In3Sr7N2 (Cmmm)
functional: r2SCAN+rVV10
elongation of the equilibrium shape: 1.02
flatness of the equilibrium shape: 1.01
mean surface energy of the equilibrium shape: 0.731 J/m²
formation energy of a 5 nm particle: -0.489 eV per atom
sphericity of the equilibrium shape: 0.96

GaTi2 (P6_3/mmc)
functional: r²SCAN
elongation of the equilibrium shape: 1
flatness of the equilibrium shape: 1.05
share of the equilibrium shape on its main form of face: 52 %
mean surface energy of the equilibrium shape: 1.88 J/m²
formation energy of a 5 nm particle: -0.219 eV per atom
sphericity of the equilibrium shape: 0.94

Sr2AlGe3 (Pnma)
functional: r2SCAN+rVV10
elongation of the equilibrium shape: 1.04
flatness of the equilibrium shape: 1.112
share of the equilibrium shape on its main form of face: 23 %
mean surface energy of the equilibrium shape: 0.85 J/m²
formation energy of a 5 nm particle: -0.427 eV per atom
sphericity of the equilibrium shape: 0.96

AgScGe (P-62m)
functional: r²SCAN
elongation of the equilibrium shape: 1
flatness of the equilibrium shape: 1.08
share of the equilibrium shape on its main form of face: 46 %
mean surface energy of the equilibrium shape: 1.308 J/m²
formation energy of a 5 nm particle: -0.413 eV per atom
sphericity of the equilibrium shape: 0.96

Hf2SiC (P6_3/mmc)
functional: r²SCAN
elongation of the equilibrium shape: 1.3
flatness of the equilibrium shape: 1
share of the equilibrium shape on its main form of face: 42 %
mean surface energy of the equilibrium shape: 2.09 J/m²
formation energy of a 5 nm particle: -0.588 eV per atom
sphericity of the equilibrium shape: 0.94

In2Ba3 (C2/c)
functional: r2SCAN+rVV10
elongation of the equilibrium shape: 1.08
flatness of the equilibrium shape: 1.053
share of the equilibrium shape on its main form of face: 33 %
mean surface energy of the equilibrium shape: 0.55 J/m²
formation energy of a 5 nm particle: -0.327 eV per atom
sphericity of the equilibrium shape: 0.93

Mn2VAl (Fm-3m)
functional: r²SCAN
elongation of the equilibrium shape: 1
flatness of the equilibrium shape: 1
share of the equilibrium shape on its main form of face: 53 %
mean surface energy of the equilibrium shape: 1.98 J/m²
formation energy of a 5 nm particle: -0.145 eV per atom
sphericity of the equilibrium shape: 0.96

Sc3NiC4 (Immm)
functional: r²SCAN
elongation of the equilibrium shape: 1.08
flatness of the equilibrium shape: 1.16
share of the equilibrium shape on its main form of face: 78 %
mean surface energy of the equilibrium shape: 1.651 J/m²
formation energy of a 5 nm particle: -0.389 eV per atom
sphericity of the equilibrium shape: 0.90

Ni3O8 (R-3)
functional: r²SCAN
elongation of the equilibrium shape: 1
flatness of the equilibrium shape: 1.16
mean surface energy of the equilibrium shape: 0.834 J/m²
formation energy of a 5 nm particle: -0.487 eV per atom

rhombohedral GaLaO3
functional: r²SCAN
elongation of the equilibrium shape: 1.02
flatness of the equilibrium shape: 1
share of the equilibrium shape on its main form of face: 42 %
mean surface energy of the equilibrium shape: 1.215 J/m²
formation energy of a 5 nm particle: -2.851 eV per atom
sphericity of the equilibrium shape: 0.94

Bi9Ac2Sr (P4/mmm)
functional: r2SCAN+rVV10
elongation of the equilibrium shape: 1.01
flatness of the equilibrium shape: 1
share of the equilibrium shape on its main form of face: 39 %
mean surface energy of the equilibrium shape: 0.634 J/m²
formation energy of a 5 nm particle: -0.434 eV per atom
sphericity of the equilibrium shape: 0.95

Ca2Ge7O16 (P-4b2)
functional: r²SCAN
elongation of the equilibrium shape: 1
flatness of the equilibrium shape: 1.18
share of the equilibrium shape on its main form of face: 66 %
mean surface energy of the equilibrium shape: 1.10 J/m²
formation energy of a 5 nm particle: -2.006 eV per atom
sphericity of the equilibrium shape: 0.91

Cr6ScGe6 (Amm2)
functional: r²SCAN
elongation of the equilibrium shape: 1.05
flatness of the equilibrium shape: 1.058
share of the equilibrium shape on its main form of face: 24 %
mean surface energy of the equilibrium shape: 1.35 J/m²
formation energy of a 5 nm particle: -0.005 eV per atom
sphericity of the equilibrium shape: 0.95

AlGa10Zn2Hf3 (C2)
functional: r2SCAN+rVV10
remark: with most of the surface rearranged
elongation of the equilibrium shape: 1.03
flatness of the equilibrium shape: 1.09
share of the equilibrium shape on its main form of face: 20 %
mean surface energy of the equilibrium shape: 1.23 J/m²
formation energy of a 5 nm particle: -0.128 eV per atom
sphericity of the equilibrium shape: 0.93

GaZn2NaSe4 (I-42m)
functional: r2SCAN+rVV10
elongation of the equilibrium shape: 1.07
flatness of the equilibrium shape: 1
share of the equilibrium shape on its main form of face: 42 %
mean surface energy of the equilibrium shape: 0.46 J/m²
formation energy of a 5 nm particle: -0.774 eV per atom
sphericity of the equilibrium shape: 0.93

Mo2K2O7 (P-1)
functional: r²SCAN
elongation of the equilibrium shape: 1.13
flatness of the equilibrium shape: 1.234
share of the equilibrium shape on its main form of face: 21 %
mean surface energy of the equilibrium shape: 0.30 J/m²
formation energy of a 5 nm particle: -2.211 eV per atom
sphericity of the equilibrium shape: 0.92